Simulation summary

crystal & system & theory & remark & nuclear quadrupole coupling constant C_Q of ¹⁷O [MHz] & η (EFG) \\
\hline
amorphous InGaZnO4 of low density (5.24 g/cm³) & O atom (bonded to 2 Ga and 1 Zn; 3.40 Å from the defect) at interstitial H (charge -1; as a hydroxyl; nearest metals Ga at 2.4 Å, Zn at 2.5 Å, Ga at 3.1 Å, Ga at 3.6 Å and Zn at 3.6 Å) & r2SCAN & such values missed their lab check; a learned potential made the glass; it may ionize in a larger cell; metals trap two of the electrons, and in HSE06 such forms are almost never as stable as charge +1; includes a lasting rearrangement of the glass & 5.26 & 0.43 \\